Simulation summary

At the ωB97M-V without VV10//ωB97X-D3(BJ) level, gaseous SbH2(NiPr2) (name: (diisopropylamido)dihydridoantimony) shows a permanent electric dipole moment of 0.74 D.
According to ωB97X-D3(BJ), gaseous RhHClF(CO)2 has a magnitude of the dipole moment of 6.15 D.
At the ωB97X-D3(BJ) level, gaseous PtH(CH3)2(OH)(CO)2 shows a magnitude of the dipole moment of 2.44 D.
According to ωB97X-D3(BJ), gaseous Pt(NH2)3Cp (remark: a ground state's spin is unsure) has a magnitude of the dipole moment of 3.03 D.
According to ωB97X-D3(BJ), gaseous RhH(EtCp)(OH) has a magnitude of the dipole moment of 3.63 D.
At the rev-vdW-DF2 level, gaseous Co(phen)(acac)2 (from the crystal with space group Pbcn, 4 formula units per primitive cell) shows a dipole moment magnitude of 3.82 D, a mean Co–O bond distance of 2.024 Å and a mean Co–N bond distance of 2.081 Å.
At the ωB97X-D3(BJ) level, gaseous Zr(CH3NCH2)(N(CH3)2)3 shows a magnitude of the dipole moment of 0.55 D.
At the ωB97X-D3(BJ) level, gaseous Al(CH3C(O)O)(CH3)2 shows a magnitude of the dipole moment of 2.22 D.
According to ωB97X-D3(BJ), gaseous Rh(acac)(NH2)2(cod) (acac: acetylacetonate, cod: 1,5-cyclooctadiene) has a magnitude of the dipole moment of 3.93 D.
According to ωB97X-D3(BJ), gaseous WO2(NH2)Cl has a magnitude of the dipole moment of 4.12 D.
At the ωB97M-V without VV10//ωB97X-D3(BJ) level, gaseous BMe3(NHMe2) (name: (dimethylamine)trimethylboron) shows a permanent electric dipole moment of 4.60 D.
At the ωB97X-D3(BJ) level, gaseous MoH(OSi(CH3)(OSiH3)2)Cp2 shows a magnitude of the dipole moment of 4.20 D.